* EuBi2O4I (P4/mmm): DFT (PBEsol) (remark: without LO-TO splitting) top optical phonon 491 cm⁻¹
* SrPt2Al (R-3m): DFT (PBEsol) (remark: without LO-TO splitting) top optical phonon 320 cm⁻¹
* CdHgSe2 (R3m): rVV10 (remark: without LO-TO splitting) top optical phonon 179 cm⁻¹
* WPt2S6 (C2/m): rVV10 (remark: without LO-TO splitting) top optical phonon 335 cm⁻¹
* Sc3VRu4 (P4/mmm): hybrid DFT (HSE06) (remark: without LO-TO splitting) top optical phonon 360 cm⁻¹
* manganic fluoride (Pm-3m): SevenNet-l3i5 (machine-learned potential) (remark: without LO-TO splitting) top optical phonon 385 cm⁻¹
* In2AlN3 (P3m1), at 5 GPa: DFT (r2SCAN) (remark: without LO-TO splitting) top optical phonon 785 cm⁻¹
* hafnium molybdate (P-3m1), -3.6% biaxial strain in the (0001) plane: rVV10 (remark: without LO-TO splitting) top optical phonon 1015 cm⁻¹
* L12 VIr3: DFT (r2SCAN) (remark: without LO-TO splitting) top optical phonon 185 cm⁻¹
* Mg2TiGeO6 (C2/m): rigid-ion Morse (force field) (remark: without LO-TO splitting) top optical phonon 834 cm⁻¹
* Ag2GaInS4 (I-4): DFT (PBEsol) (remark: without LO-TO splitting) top optical phonon 335 cm⁻¹
* KLiCu2Br4 (I222): HSEsol (remark: without LO-TO splitting) top optical phonon 312 cm⁻¹
* Hg4ZnSe2Te3 (R3m), -3% biaxial strain in the (11-20) plane, other dimensions held: PET-OMat-S+D3(BJ) (machine-learned potential) (remark: without LO-TO splitting) top optical phonon 191 cm⁻¹
* PdV (Pm-3m): hybrid DFT (HSE06) (remark: without LO-TO splitting) top optical phonon 168 cm⁻¹
* AuGeAs2 (C2/m), at 5 GPa: BLYP (remark: without LO-TO splitting) top optical phonon 247 cm⁻¹
* IrRh (P-6m2): DFT (PBEsol) (remark: without LO-TO splitting) top optical phonon 234 cm⁻¹
* Hg2Br3I (Cm), at 2 GPa: HSE06+D3 (remark: without LO-TO splitting) top optical phonon 235 cm⁻¹
* ZrCuAg2 (I4/mmm): DFT (r2SCAN) (remark: without LO-TO splitting) top optical phonon 204 cm⁻¹
* MgMoN2 (P6_3/mmc), +0.8% uniaxial strain along [11-20]: DFT (r2SCAN) (remark: without LO-TO splitting) top optical phonon 791 cm⁻¹
* KGaPo2 (I4/mcm): HISS (remark: without LO-TO splitting) top optical phonon 211 cm⁻¹
* LiCaCO3F (P-6m2): SevenNet-0 (machine-learned potential) (remark: without LO-TO splitting) top optical phonon 1383 cm⁻¹
* NbCu (P4/mmm): DFT (PBEsol) (remark: without LO-TO splitting) top optical phonon 240 cm⁻¹
* SnSi3O8 (Pmmm): rigid-ion Morse (force field) (remark: without LO-TO splitting) top optical phonon 1012 cm⁻¹
* PbGe4SeTe4 (I4/mmm): PET-MAD-S 1.6 (machine-learned potential) (remark: without LO-TO splitting) top optical phonon 144 cm⁻¹